Crystal; Space group; System; Functional; Remark; Result
ruthenium selenide RuSe2; Pnnm, orthorhombic; -; DFT-PBE; -; "cell parameter a 4.918 Å; unit-cell parameter b 6.009 Å; unit-cell parameter c 3.788 Å"
manganese chromium sulfide MnCr2S4; I41/amd, tetragonal; bismuth substitutional on manganese, on 1 of 4 sublattice sites; DFT-PBEsol; doubtful: the moment doesn't fit the electron count, so bands are partly filled on this k-mesh; "total spin moment per cell 9.665 μ_B; highest spin magnetic moment among all atomic sites 3.887 μ_B"
molybdenum rhenium sulfide Mo3ReS8; Pmm2, orthorhombic; -; GFN1-xTB (tight binding); doubtful: it relaxed to a cell whose proportions differ from the given one's by over 8%; incompressibility 52 GPa
Ge3Sn3P6N2; P-6, hexagonal; -; DFT-PBE; -; volume 23.4 Å3/atom
CsRbGeF6; F-43m, cubic; (110) face, 9.5 Å thick; HSE06@PBE; -; E_vac − E_VBM 10.02 eV
vanadium niobium oxide VNbO4; Imm2, orthorhombic; -; SevenNet-l3i5 (machine-learned potential); -; volume 19.1 Å3/atom
SnSb2Se2Te2; R3m, rhombohedral; lithium substitutional on tin, on 1 of 4 sublattice sites; PET-OMat-S (machine-learned potential); doubtful: it includes the strain energy of another functional's geometry; ΔE_sub -0.87 eV
NbWN2Cl2; Cm, monoclinic; isolated sheet, number of layers: 2; PBE+D3(BJ); -; energy of cleavage 0.63 J/m2